r²SCAN+rVV10 gives a Zn atom (in C2H5Zn; bonded to C, and to 2 O of the surface) of reacted ZnEt2 (split into C2H5Zn (on O) and C2H5 (on Al)) on clean surface of Al2O3 in the amorphous phase (surface coverage 0.90 nm⁻²) (remark: one small patch, and a learned potential made the glass; other products may be lower) a d_Zn-C of 1.93 Å, a shortest Zn(adsorbate)–O(surface) bond length of 1.97 Å, a longest adsorbate–surface Zn–O bond of 2.02 Å and a Δz above the uppermost heavy atom of the adsorbate-free surface of 1.3 Å.

r²SCAN+rVV10 predicts that a Zn atom (in C2H5Zn; bonded to C, and to 2 O of the surface) of the adsorbed product of the step O-H* + ZnEt2 → O-ZnEt* + C2H6 on SnO2(110) (rutile), hydroxylated, with 4.7 terminal OH/nm² and 4.7 bridging OH/nm² (surface coverage 0.78 nm⁻²) (remark: the product may have lower forms) has a d_Zn-C of 1.94 Å, a shortest Zn(adsorbate)–O(surface) bond length of 1.97 Å, a longest adsorbate–surface Zn–O bond of 1.98 Å and a Δz above the uppermost heavy atom of the adsorbate-free surface of 0.8 Å.